Simulation summary

1. KYTe₂ in #166, free holes: HSE06 + SOC 600 K Seebeck coefficient when doped to 1e+18 carriers per cubic centimeter 496 μV K⁻¹, 600 K Seebeck coefficient when doped to 1e+19 carriers per cubic centimeter 301 μV K⁻¹, 600 K Seebeck coefficient when doped to 1e+20 carriers per cubic centimeter 133 μV K⁻¹, 600 K Seebeck coefficient when doped to 1e+21 carriers per cubic centimeter 46 μV K⁻¹
2. CsNdTe₂ in #166, electrons in the conduction band: HSE 600 K Seebeck coefficient when doped to 1e+18 carriers per cubic centimeter -609 μV K⁻¹, 600 K Seebeck coefficient when doped to 1e+19 carriers per cubic centimeter -411 μV K⁻¹, 600 K Seebeck coefficient when doped to 1e+20 carriers per cubic centimeter -221 μV K⁻¹, 600 K Seebeck coefficient when doped to 1e+21 carriers per cubic centimeter -77 μV K⁻¹
3. Sr2ZnTeO6 in C2/m, holes: HSE06 + SOC 600 K Seebeck coefficient when doped to 1e+18 carriers per cubic centimeter 795 μV K⁻¹, 600 K Seebeck coefficient when doped to 1e+19 carriers per cubic centimeter 597 μV K⁻¹, 600 K Seebeck coefficient when doped to 1e+20 carriers per cubic centimeter 399 μV K⁻¹, 600 K Seebeck coefficient when doped to 1e+21 carriers per cubic centimeter 207 μV K⁻¹
4. LiSi₂N₃ in #36, electrons in the conduction band: r2SCAN + SOC 600 K Seebeck coefficient when doped to 1e+18 carriers per cubic centimeter -695 μV K⁻¹, 600 K Seebeck coefficient when doped to 1e+19 carriers per cubic centimeter -498 μV K⁻¹, 600 K Seebeck coefficient when doped to 1e+20 carriers per cubic centimeter -314 μV K⁻¹, 600 K Seebeck coefficient when doped to 1e+21 carriers per cubic centimeter -161 μV K⁻¹
5. Ag₂S₃ in #43, free holes: HSE06 + SOC 600 K Seebeck coefficient when doped to 1e+18 carriers per cubic centimeter 525 μV K⁻¹, 600 K Seebeck coefficient when doped to 1e+19 carriers per cubic centimeter 329 μV K⁻¹, 600 K Seebeck coefficient when doped to 1e+20 carriers per cubic centimeter 150 μV K⁻¹, 600 K Seebeck coefficient when doped to 1e+21 carriers per cubic centimeter 39 μV K⁻¹
6. SrAs₃ in #12, electrons in the conduction band: r2SCAN + SOC (remark: The undoped crystal's own electrons and holes change the coefficient by 10 μV/K or more up to 10²⁰ per cm³ at 300 K, up to 10²⁰ at 600 K and up to 10²⁰ at 900 K, and the second set's often at heavier doping and lower temperature too. Those values, of which some even have their sign reversed, hang on the overlap, and on giving electrons and holes the same relaxation time. r2SCAN can close a real gap) 600 K Seebeck coefficient when doped to 1e+18 carriers per cubic centimeter 6 μV K⁻¹, 600 K Seebeck coefficient when doped to 1e+19 carriers per cubic centimeter 4 μV K⁻¹, 600 K Seebeck coefficient when doped to 1e+20 carriers per cubic centimeter -24 μV K⁻¹, 600 K Seebeck coefficient when doped to 1e+21 carriers per cubic centimeter -68 μV K⁻¹
7. RbBS2 in R-3c, electrons: r2SCAN + SOC 600 K Seebeck coefficient when doped to 1e+18 carriers per cubic centimeter -749 μV K⁻¹, 600 K Seebeck coefficient when doped to 1e+19 carriers per cubic centimeter -551 μV K⁻¹, 600 K Seebeck coefficient when doped to 1e+20 carriers per cubic centimeter -352 μV K⁻¹, 600 K Seebeck coefficient when doped to 1e+21 carriers per cubic centimeter -150 μV K⁻¹
8. CaAgAlF₆ in #163, electrons in the conduction band: HSE06 + SOC 600 K Seebeck coefficient when doped to 1e+18 carriers per cubic centimeter -517 μV K⁻¹, 600 K Seebeck coefficient when doped to 1e+19 carriers per cubic centimeter -320 μV K⁻¹, 600 K Seebeck coefficient when doped to 1e+20 carriers per cubic centimeter -143 μV K⁻¹
9. orthorhombic Ba₂In₂O₅, free holes: HSE06 + SOC 600 K Seebeck coefficient when doped to 1e+18 carriers per cubic centimeter 579 μV K⁻¹, 600 K Seebeck coefficient when doped to 1e+19 carriers per cubic centimeter 381 μV K⁻¹, 600 K Seebeck coefficient when doped to 1e+20 carriers per cubic centimeter 184 μV K⁻¹, 600 K Seebeck coefficient when doped to 1e+21 carriers per cubic centimeter 32 μV K⁻¹
10. RbLiBr2 in Cmcm, holes: r2SCAN + SOC 600 K Seebeck coefficient when doped to 1e+18 carriers per cubic centimeter 737 μV K⁻¹, 600 K Seebeck coefficient when doped to 1e+19 carriers per cubic centimeter 539 μV K⁻¹, 600 K Seebeck coefficient when doped to 1e+20 carriers per cubic centimeter 341 μV K⁻¹, 600 K Seebeck coefficient when doped to 1e+21 carriers per cubic centimeter 143 μV K⁻¹
11. NdZnPO in R-3m, electrons: r2SCAN + SOC 600 K Seebeck coefficient when doped to 1e+18 carriers per cubic centimeter -687 μV K⁻¹, 600 K Seebeck coefficient when doped to 1e+19 carriers per cubic centimeter -489 μV K⁻¹, 600 K Seebeck coefficient when doped to 1e+20 carriers per cubic centimeter -293 μV K⁻¹, 600 K Seebeck coefficient when doped to 1e+21 carriers per cubic centimeter -114 μV K⁻¹
12. γ-In2Se3 in P61, holes: r2SCAN + SOC 600 K Seebeck coefficient when doped to 1e+18 carriers per cubic centimeter 662 μV K⁻¹, 600 K Seebeck coefficient when doped to 1e+19 carriers per cubic centimeter 465 μV K⁻¹, 600 K Seebeck coefficient when doped to 1e+20 carriers per cubic centimeter 273 μV K⁻¹, 600 K Seebeck coefficient when doped to 1e+21 carriers per cubic centimeter 104 μV K⁻¹
13. Sr₂AgO₂F in #166, free holes: HSE06 + SOC 600 K Seebeck coefficient when doped to 1e+18 carriers per cubic centimeter 807 μV K⁻¹, 600 K Seebeck coefficient when doped to 1e+19 carriers per cubic centimeter 608 μV K⁻¹, 600 K Seebeck coefficient when doped to 1e+20 carriers per cubic centimeter 410 μV K⁻¹, 600 K Seebeck coefficient when doped to 1e+21 carriers per cubic centimeter 207 μV K⁻¹
14. Ca₂MgAs₂ in #36, free holes: r2SCAN + SOC 600 K Seebeck coefficient when doped to 1e+18 carriers per cubic centimeter 600 μV K⁻¹, 600 K Seebeck coefficient when doped to 1e+19 carriers per cubic centimeter 404 μV K⁻¹, 600 K Seebeck coefficient when doped to 1e+20 carriers per cubic centimeter 220 μV K⁻¹, 600 K Seebeck coefficient when doped to 1e+21 carriers per cubic centimeter 92 μV K⁻¹
15. CsSmS₂ in #166, electrons in the conduction band: r2SCAN + SOC 600 K Seebeck coefficient when doped to 1e+18 carriers per cubic centimeter -609 μV K⁻¹, 600 K Seebeck coefficient when doped to 1e+19 carriers per cubic centimeter -411 μV K⁻¹, 600 K Seebeck coefficient when doped to 1e+20 carriers per cubic centimeter -220 μV K⁻¹, 600 K Seebeck coefficient when doped to 1e+21 carriers per cubic centimeter -73 μV K⁻¹
16. SrInAs in #62, electrons in the conduction band: HSE06 + SOC 600 K Seebeck coefficient when doped to 1e+18 carriers per cubic centimeter -4 μV K⁻¹, 600 K Seebeck coefficient when doped to 1e+19 carriers per cubic centimeter -5 μV K⁻¹, 600 K Seebeck coefficient when doped to 1e+20 carriers per cubic centimeter -16 μV K⁻¹, 600 K Seebeck coefficient when doped to 1e+21 carriers per cubic centimeter -46 μV K⁻¹